trigonal CsLiRhF$_6$ (P312) / r²SCAN / net magnetic moment 0.11 μB/atom
PtBi2Se (R-3m) / HSE06 / calculated band gap with spin-orbit coupling 0.00 eV